DFT results

A neutral Mo vacancy (next to 4 S and 2 Te) in Mo2S3Te (C2/m) (24-atom cell, from the pure elements) was studied in rVV10, where its defect formation enthalpy ΔHf equals 4.17 eV.

Within HSE06 hybrid DFT, a neutral Ti-on-W antisite (next to 4 Ta, 3 Ti and 1 W) in TiTaW2 (P-3m1) (36-atom cell, from the pure elements) (remark: doubtful: it includes the strain energy of another functional's geometry) is found to have a defect formation enthalpy ΔHf of 0.18 eV.

Within DFT (PBEsol), the V_N^0 defect (next to 1 Al, 2 Ga and 1 Y) in YGaAl2N4 (Pm) (32-atom cell, μi = μi(pure element)) is found to have a defect formation enthalpy ΔHf of 2.94 eV.

Within AM05, a neutral Se vacancy (next to 2 Pd and 1 Sn) in Pd2SnTe3Se3 (Cm) (27-atom cell, from the pure elements) (remark: doubtful: it includes the strain energy of another functional's geometry) is found to have a defect formation enthalpy ΔHf of 1.03 eV.

Within MACE-MPA-0 (machine-learned potential), the V_La^0 defect (next to 6 Se) in ordered La2S0.5Se2.5 (Immm) (30-atom cell, μi = μi(pure element)) is found to have a defect formation enthalpy ΔHf of 7.90 eV.

Within DFT (PBEsol), the V_P^0 defect (site 2 of 3) in InAl5P3As3 (P3m1) (36-atom cell, μi = μi(pure element)) is found to have a defect formation enthalpy ΔHf of 2.05 eV.

The V_Te^0 defect (next to 3 Cd and 1 Hg) in Cd5HgSe4Te2 (Cm) (36-atom cell, μi = μi(pure element)) was studied in DFT (PBEsol), where its defect formation enthalpy ΔHf equals 1.70 eV.

Within rev-vdW-DF2, a neutral Se interstitial in Y4GeBiSe2 (P2/m) (32-atom cell, from the pure elements) (remark: doubtful: it includes the strain energy of another functional's geometry) is found to have a defect formation enthalpy ΔHf of 0.54 eV.

Within r2SCAN meta-GGA, the V_Zn^0 defect (site 2 of 2) in ordered Ba0.5Sr0.5Zn (R3m) (28-atom cell, μi = μi(pure element)) is found to have a defect formation enthalpy ΔHf of 0.85 eV.

Within r2SCAN meta-GGA, a neutral Ti vacancy in orthorhombic TiNiSi (Pnma) (24-atom cell, from the pure elements) is found to have a defect formation enthalpy ΔHf of 3.78 eV.

A neutral P interstitial in In7AlP8 (Fmm2) (32-atom cell, from the pure elements) was studied in DFT (PBEsol) (remark: doubtful), where its defect formation enthalpy ΔHf equals 3.01 eV.

A neutral I vacancy (site 1 of 2) in NbOBrI2 (C2) (30-atom cell, from the pure elements) was studied in HSE06+D3(BJ) (remark: doubtful: it includes the strain energy of another functional's geometry), where its defect formation enthalpy ΔHf equals 2.00 eV.

The V_Hf^0 defect in ScHf2Pt9 (P4/mmm) (24-atom cell, μi = μi(pure element)) was studied in DFT (PBEsol), where its defect formation enthalpy ΔHf equals 5.61 eV.

The V_Ba^0 defect (next to 3 Rh) in Ba8Rh3Ag (R-3m) (24-atom cell, μi = μi(pure element)) was studied in HSE06 hybrid DFT (remark: doubtful: it includes the strain energy of another functional's geometry), where its defect formation enthalpy ΔHf equals 2.72 eV.

Within HSE06 hybrid DFT, the V_Si^0 defect in SrZn2AlSi (I4mm) (25-atom cell, μi = μi(pure element)) (remark: doubtful: it includes the strain energy of another functional's geometry) is found to have a defect formation enthalpy ΔHf of 1.83 eV.

Within DFT (PBEsol), the V_Cr^0 defect in a sheet of Cr2PdTe6 (36-atom cell, μi = μi(pure element)) is found to have a defect formation enthalpy ΔHf of 1.50 eV.

The Ge_Si^0 defect (next to 2 Ge and 2 Si) in SnGeSi4 (I-4m2) (30-atom cell, μi = μi(pure element)) was studied in DFT (PBEsol), where its defect formation enthalpy ΔHf equals -0.02 eV.

Within MACE-MPA-0 (machine-learned potential), a neutral O vacancy in BaIr2O6 (P-31m) (27-atom cell, from the pure elements) is found to have a defect formation enthalpy ΔHf of 2.79 eV.

The V_P^0 defect (site 1 of 5) in InGa6P5As2 (R3m) (42-atom cell, μi = μi(pure element)) was studied in PET-OMat-S (machine-learned potential), where its defect formation enthalpy ΔHf equals 3.17 eV.

Within TPSS, the Li_i^0 defect in ordered InP0.625Sb0.375 (Cm) (32-atom cell, μi = μi(pure element)) (remark: doubtful: it includes the strain energy of another functional's geometry) is found to have a defect formation enthalpy ΔHf of -0.25 eV.

The V_Se^0 defect (site 1 of 3) in ordered Cd0.75Zn0.25Se0.75Te0.25 (Pmm2) (32-atom cell, μi = μi(pure element)) was studied in DFT-LDA (remark: doubtful: it includes the strain energy of another functional's geometry), where its defect formation enthalpy ΔHf equals 3.14 eV.

The V_Zn^0 defect (next to 4 Se) in ordered Hg0.4Zn0.6Se0.8Te0.2 (R3m) (40-atom cell, μi = μi(pure element)) was studied in OFR2 (remark: doubtful: it includes the strain energy of another functional's geometry), where its defect formation enthalpy ΔHf equals 2.86 eV.

The V_Sn^0 defect (site 1 of 5) in ordered Sn0.3125Ge0.375Si0.3125 (P1) (32-atom cell, μi = μi(pure element)) was studied in r2SCAN+SOC (remark: doubtful: it includes the strain energy of another functional's geometry), where its defect formation enthalpy ΔHf equals 2.47 eV.

Within PET-OMat-S (machine-learned potential), a neutral Nb vacancy (site 5 of 5) in Nb14WFe (P4/mmm) (32-atom cell, from the pure elements) is found to have a defect formation enthalpy ΔHf of 2.98 eV.